Simulation summary

r2SCAN+rVV10 predicts that a slab model of the monoclinic ZrO2 (001) surface (P21/c, free-standing, 6 cation layers) (1 Al_Zr and 1 H_i in a bare 2×1 cell of 54 Å², dopants in the first subsurface cation layer) (remark: not checked against measurements) has an energy of solution of aluminum from corundum and H2O, forming monoclinic ZrO2 of -0.065 eV per Al and a change in E_vac(dopant side) − E_vac(far side) due to doping of -0.11 eV.
PBEsol on r2SCAN geometries gives Mg-for-W substitution in amorphous W39Si23N38 (averaged over the different sites) (remark: not checked against measurements; a learned potential made the glass) an E_sub (vs. bulk Mg and bulk W) of -0.31 eV.
r2SCAN meta-GGA predicts that a Ga atom (bonded to 5 O; 3.05 Å from the defect) at interstitial H (charge -1; as a hydroxyl; nearest metals Zn at 2.3 Å, In at 2.5 Å, Zn at 2.5 Å, In at 2.7 Å and In at 3.0 Å) in a-In–Ga–Zn–O with cation ratio In:Ga:Zn = 3:1:1 (remark: not checked against measurements; a learned potential made the glass; metals trap two of the electrons, and in HSE06 such forms are almost never as stable as charge +1; without the cell's charged background, about 0.2 eV higher per unit of positive charge; with the core hole its sign may differ) has an initial-state Ga 1s core-level binding energy shift relative to the Ga average in the defect-free film of -0.07 eV and an initial-state contribution to the Ga 1s binding energy shift, referenced to the same atom with no defect present of -0.10 eV.
r2SCAN molecular dynamics gives the recoil ejection of MoH2 from the surface of initially adsorbate-free Mo(110) slab with H added at an areal density of 28.6 nm⁻² (kick along the outward normal to the group MoH2 as a whole, which has 6 Mo-Mo and 5 Mo-H bonds to the surface and whose Mo lies 1.59 Å below the highest atom, 0.84 nm² cell at 0 K, one trajectory after a recoil of 6.639 eV, the departing fragment being the kicked atoms with any ligands that hung on them, less any that have broken away) a rise of the departing fragment at a time of 16.19 fs of 0.57 Å, a rise of the departing fragment at a time of 31.59 fs of 1.05 Å, a rise of the departing fragment at a time of 49.19 fs of 1.51 Å, a rise of the departing fragment at a time of 73.39 fs of 2.02 Å, a rise of the departing fragment at a time of 104.42 fs of 2.50 Å and a rise of the departing fragment at a time of 145.54 fs of 3.01 Å.
a collision-limit estimate on CCSD(T)//PBE0-D3(BJ) predicts that the gas-phase reaction Cu(dmamp) → Cu + dmamp (dmamp: 1-dimethylamino-2-methyl-2-propoxo) (remark: not checked against measurements; the program warned about an electronic state) has a log10(k∞,max/s⁻¹) at 200 °C of -20.9, a log10(k∞,max/s⁻¹) at 300 °C of -14.3 and a log10(k∞,max/s⁻¹) at 400 °C of -9.6.
optB88-vdW on rev-vdW-DF2 geometries gives an ordered monolayer of the phosphonic acid C11H25O4P (R-PO(OH)2 → RPO3H* + H*, R = 11-hydroxyundecyl, H* on a surface anion) on bare (10-10) surface of GaN (remark: not checked against measurements; a small difference, which magnifies errors; at one density or more, protons moved, so the layer isn't quite the equation's product) a differential reaction energy per molecule from 2.43 to 3.04 molecules/nm² (negative = favorable) of -7.1 eV and a differential reaction energy per molecule from 3.04 to 4.06 molecules/nm² (negative = favorable) of -3.3 eV.
rev-vdW-DF2 predicts that the band of the Si-Cl stretch of Cl bonded to Si (one mode per cell) at the reacting site after the step SiMe3Cl → SiMe3* + Cl* on bare Si(100), with buckled dimers (p(2×2)) (1.2 nm² cell) (remark: not checked against measurements; the product may have lower forms) has a per-cell infrared absorption intensity for light polarized normal to the surface of 12 km/mol.
DD-RSH-CAM predicts that Ir on Hf's site in HfO2 [P42/nmc] (remark: this charge state isn't settled) has a d_NN(Ir–O) at q = +7 of 1.82 Å, an off-center distance of the Ir dopant, charge state +7 of 0.40 Å, a d_NN(Ir–O) at q = +6 of 1.83 Å, an off-center distance of the Ir dopant, charge state +6 of 0.34 Å, a d_NN(Ir–O) at q = +1 of 1.86 Å and an off-center distance of the Ir dopant, charge state +1 of 0.37 Å.